When Ti_Hf (8-fold site) in Hf5Ge3 (P63/mcm, hexagonal) (dopant: Ti, 10%) is calculated with r2SCAN, the near-Fermi-level density of states (DOS, window half-width ≈ 0.4 eV) is 0.473 states/eV per atom.

We ran PBEsol on Zn_Sc in YScPd (P31m, trigonal) (1 out of 9) and found that its near-Fermi-level density of states (DOS, window half-width ≈ 0.4 eV) is 1.009 states/eV per atom.